Calculated properties

Task: estimate the G0W0@ωB97X-D3(BJ)//ωB97X-D3(BJ) result for gaseous NClBr2 (name: dibromochloroamine) (remark: not checked against measurements).
Answer: binding energy of occupied level 10, counted from the highest, with levels of like energy grouped 21.8 eV, binding energy of occupied level 11, counted from the highest, with levels of like energy grouped 25.2 eV, binding energy of occupied level 12, counted from the highest, with levels of like energy grouped 25.8 eV and binding energy of occupied level 13, counted from the highest, with levels of like energy grouped 30.0 eV